First-principles data

r2SCAN+rVV10 gives KBaSr2Sc2W2O12 (P-4m2) a formation energy from the elements of -3.14 eV per atom.
r2SCAN+rVV10 gives CaGa₂Si₂As₂ (R3̄m, #166) a formation energy from the elements of -0.55 eV per atom.
r²SCAN gives yttrium zirconium niobium boride (YZrNbB₆) (P6mm, #183) a formation energy from the elements of -0.87 eV per atom.
r²SCAN predicts that Au₃Ge₂Si₃P₆ (I4̄3m, #217) has a formation energy from the elements of -0.15 eV per atom.
r²SCAN predicts that cobalt nickel boride (Co₂NiB) (Pnma, #62) has a formation energy from the elements of -0.14 eV per atom.
r²SCAN predicts that LiGeS (P3̄m1, #164) has a formation energy from the elements of -0.85 eV per atom.
r2SCAN+U gives Ag₂Zn₂Fe(PO₄)₃ (C2/c, #15) a formation energy from the elements of -1.97 eV per atom.
r2SCAN+rVV10 predicts that vanadia (V₂O₅) (P4/n, #85) has a formation energy from the elements of -2.47 eV per atom. In the lab, V2O5 (Pmmn) shows a formation enthalpy of -373 kcal/mol (298 K).
r²SCAN predicts that rubidium barium antimonide (RbBaSb) (Pnma, #62) has a formation energy from the elements of -0.99 eV per atom.
r2SCAN+U predicts that LN-type zinc metatitanate has a formation energy from the elements of -2.64 eV per atom. Experimentally, ZnTiO3 (R-3) has a formation enthalpy of -309.1 kcal/mol, or -2.681 eV/atom (298 K).
r2SCAN+rVV10 predicts that yttrium indium telluride (Y₃InTe₆) (Cmc2₁, #36) has a formation energy from the elements of -1.32 eV per atom.
r2SCAN+rVV10 predicts that KIn4SnTe6 (P-3m1) has a formation energy from the elements of -0.50 eV per atom.
PBEsol predicts that yttrium zirconium niobium nitride (Y₅Zr₆NbN₁₂) (P4/mmm, #123) has a formation energy from the elements of -1.80 eV per atom.
HSE06+D3 predicts that Ti2PTe2 (R-3m) has a formation energy from the elements of -1.07 eV per atom.
r2SCAN+rVV10 gives cesium lithium zinc telluride (CsLiZn₂Te₃) (P4₂/mmc, #131) a formation energy from the elements of -0.82 eV per atom.
r2SCAN+rVV10 gives strontium tantalum oxide (Sr₅Ta₄O₁₅) (P3̄m1, #164) a formation energy from the elements of -3.37 eV per atom.
r2SCAN+rVV10 gives InAs2O6 (P-31m) a formation energy from the elements of -1.38 eV per atom.
r²SCAN gives the Rb-K-Au-Zn compound Rb₃KAu₄Zn₄ (P3̄m1, #164) a formation energy from the elements of -0.24 eV per atom.
r2SCAN+U+rVV10 predicts that Cs₂MnZrNb₂O₆F₆ (C2/m, #12) has a formation energy from the elements of -3.19 eV per atom.
r²SCAN predicts that scandium monogermanide (ScGe) (Pnma, #62) has a formation energy from the elements of -0.88 eV per atom.
r²SCAN predicts that GeSi2O6 (P32) has a formation energy from the elements of -2.59 eV per atom.
r²SCAN gives niobium vanadium oxide (NbVO₅) (Pnma, #62) a formation energy from the elements of -2.72 eV per atom.
r2SCAN+U predicts that BaCoTeO₆ (P312, #149) has a formation energy from the elements of -1.70 eV per atom.
r2SCAN+rVV10 predicts that thallium lead zirconium telluride (Tl₂Pb₂ZrTe₅) (P4₁, #76) has a formation energy from the elements of -0.61 eV per atom.